First-principles data

Formula & Space group & Case & Functional & Result \\
\hline
ScMo2Ga4(101) slab & I4/mmm & d_slab = 8.2 Å & DFT-PBEsol & work function 4.7 eV \\
SbOBr & P4/nmm & - & PBE+D3(BJ) & volume 20 Å³/atom \\
CuPt-ordered Ga2AsSb & R3m & neutral V_Sb center, 28-atom supercell, referenced to the pure elements & PET-OMAD-S (machine-learned potential) & formation energy 2.1 eV \\
CuAl2S4 & - & Sn substituting for Al (4-fold site) in a sheet, 1 in 8 & AM05 & density of states within about 0.4 eV of the Fermi level 0.377 states/eV per atom \\
ZnCdS2 & P-4m2 & - & PBEsol+D3(BJ) & volume 21 Å³/atom \\
ilmenite-type MgSnO3 & R-3 & - & DFT-r2SCAN & formation energy -2.4 eV/atom \\
RuNiAl6(11-20) slab & P-6m2 & d_slab = 8.4 Å & DFT (LDA) & surface energy 1.4 J/m2 \\
Na2CdSi(110) slab & F-43m & d_slab = 9.9 Å & DFT-PBE & work function 2.7 eV \\